Calculated properties

Crystal, Symmetry, System, Theory, Calculated E_gap [eV]
Sr2ZrPbO6, I4/m, -, DFT (PBEsol), 2.39
tetragonal AlInSb₂, "P4̄m2, #115", "+1% uniaxial strain along [100], other dimensions held", PBE0, 1.83